Computed values

GGA-PBEsol run on L12 PtFe3 finished: bulk modulus B_0 = 184 GPa
PBE+D3(BJ) run on W2Mo2Se3Te5 (space group Pm), +2.25% shear strain between [100] and [010] finished: computed E_gap = 0.0 eV
r2SCAN+SOC run on Sn5S2SeTe2 (space group I4mm), at 3 GPa finished: computed E_gap = 0.0 eV
PET-OMAD-S (machine-learned potential) run on NaCl-type AlP finished: bulk modulus B_0 = 115 GPa; vs experimental value: AlP (F-43m): bulk modulus = 95 GPa
PET-OMat-S+D3(BJ) (machine-learned potential) run on ordered W0.5Mo0.5S1.5Te0.5 (space group P3m1), +1% biaxial strain in the (0001) plane finished: total energy per atom referenced to zero strain = 2.685 meV/atom, mean in-plane stress σ_∥ (positive = tensile) = 2.272 GPa
r²SCAN run on MgZn (space group Pmma) finished: electronic DOS in a window of about ±0.2 eV centered on the Fermi energy = 0.261 states/eV per atom, Fermi velocity averaged over the Fermi surface = 10.22 10⁵ m/s
LDA run on AlN (space group P-6m2) (remark: doubtful) finished: hole effective mass (harmonic mean over directions) = 0.366 mₑ
PET-OMat-S (machine-learned potential) run on CdZn2Te3 (space group C222) finished: volume = 28 A^3/atom
r²SCAN run on InGa2P3 (space group Cm), +1.5% uniaxial strain along [100] finished: hole effective mass (harmonic mean over directions) = 0.280 mₑ
HSE06 run on Al3P2As (space group P3m1) finished: computed E_gap = 2.1 eV
GGA-PBEsol run on InGa6N2Sb5 (space group R3m) finished: ΔH_f = 0.2 eV/atom
GGA-PBE run on ordered WTe0.75S1.25, sheet finished: electronic DOS in a window of about ±0.2 eV centered on the Fermi energy = 0.216 states/eV per atom
GGA-PBE run on V2STe2 (space group P3m1), -2.4% biaxial strain in the (0001) plane finished: volume = 21 A^3/atom
LDA+SOC run on MoTaTe4 (space group P-6m2), +2% biaxial strain in the (0001) plane finished: electronic DOS in a window of about ±0.2 eV centered on the Fermi energy = 0.478 states/eV per atom
LDA run on SnSi5 (space group P2_1/m), +2% biaxial strain in the (001) plane, other dimensions held (remark: doubtful: the gap is so narrow that the bands may be inverted) finished: average electron effective mass = 0.32 mₑ
GGA-PBEsol run on RbLiF2 (space group C2/c) (remark: doubtful) finished: hole effective mass (harmonic mean over directions) = 6.371 mₑ
rev-vdW-DF2 run on MgSn3O4 (space group P4mm), at 1 GPa finished: volume = 17 A^3/atom
GGA-PBEsol run on Al3AgSn (space group Cm), at 5 GPa finished: electronic DOS in a window of about ±0.2 eV centered on the Fermi energy = 0.379 states/eV per atom
HSE03 run on PbSnZr2O6 (space group P4/mmm) finished: computed minimum direct band gap = 2.818 eV
PET-MAD-S 1.6 (machine-learned potential) run on InAuS (space group Cmme) finished: maximum zone-centre vibrational frequency of the computational cell = 345.2 cm^-1
PET-OMAD-S (machine-learned potential) run on YTiZr2 (space group P3m1), -1.5% biaxial strain in the (0001) plane finished: total energy per atom referenced to zero strain = 4.671 meV/atom, mean in-plane stress σ_∥ (positive = tensile) = -2.265 GPa
GGA-PBEsol run on Mn5FeSn2 (space group Amm2), at 10 GPa finished: largest Sn–ligand distance in the first coordination shell = 2.664 Å, change in cell volume = -4.886 %
LDA run on PbCdS2 (space group R3m), on the lattice of PbCdSe2 finished: computed minimum direct band gap = 1.505 eV
HSE06@PBE run on WMo3Se8 (space group Pmm2) finished: computed E_gap = 1.3 eV